DFT results

When MgMnF5 [P-1] (T = 300 K) is calculated with r²SCAN+U, the phonon frequency at 50% of cumulative κ_lat (grain size 100 nm) is 85 1/cm and the phonon frequency at 90% of cumulative κ_lat (grain size 100 nm) is 313 1/cm.